r2SCAN+U+rVV10 run on NiVOF5 in P-1 finished: net magnetic moment μ = 0.00 μ_B/atom